PET-MAD-S 1.6 (machine-learned potential) gives ordered In0.25Ga0.25Al0.5N in P3m1 a frequency of the lowest Γ-point optical mode (negative values denote imaginary frequencies) of 85.35 1/cm.

DFT-PBEsol gives YYbAl2O6 in P-3m1 a frequency of the lowest Γ-point optical mode (negative values denote imaginary frequencies) of 96.58 1/cm, a mean clamped-ion dielectric constant of 3.811, a mean long-wavelength refractive index of 1.952 and a birefringence Δn (ne − no) of -0.046.

DFT-r2SCAN predicts that a sheet of WSeTe (-2.4% biaxial strain in its plane) has an energy relative to the unstrained structure of 16.64 meV atom⁻¹ and a mean in-plane stress (σxx + σyy)/2 (negative in compression) of -3.454 N/m.

rev-vdW-DF2 gives ordered WReS0.5Se3.5 in P3m1 a volume of 19.9 Å3/atom.